Computed values

DFT-r2SCAN gives Fr3LaSb2O6 (P-3m1) a nearest neighbours (Sb–O) of 1.95 Å, a nearest neighbours (La–O) of 2.44 Å and a nearest neighbours (Fr–O) of 3.24 Å.
r2SCAN+U gives CuPbCs2F6 (I4/mmm) a nearest neighbours (Cu–F) of 1.94 Å, a nearest neighbours (Pb–F) of 2.40 Å and a nearest neighbours (Cs–F) of 3.11 Å.
DFT-r2SCAN predicts that CrPd3Se4 (P-43m) has a nearest neighbours (Cr–Se) of 2.33 Å and a nearest neighbours (Pd–Se) of 2.45 Å.
DFT-r2SCAN gives Zr4C2SbP (P-6m2) a nearest neighbours (Zr–C) of 2.33 Å, a nearest neighbours (Zr–P) of 2.67 Å and a nearest neighbours (Zr–Sb) of 3.03 Å.
r2SCAN+U+rVV10 gives Mn2KRb3Cl8 (P-3m1) a nearest neighbours (Mn–Cl) of 2.30 Å, a nearest neighbours (K–Cl) of 2.91 Å and a nearest neighbours (Rb–Cl) of 3.09 Å.
DFT-r2SCAN predicts that MgRhIn2 (Cmcm) has a nearest neighbours (Rh–In) of 2.71 Å and a nearest neighbours (Mg–Rh) of 2.82 Å.
r2SCAN+rVV10 gives La5PdTe4 (I4/mmm) a nearest neighbours (La–Pd) of 2.87 Å and a nearest neighbours (La–Te) of 3.22 Å.
r2SCAN+rVV10 predicts that C22H18CuEr2N2O18 (P-1) has a nearest neighbours (Er–O) of 2.21 Å.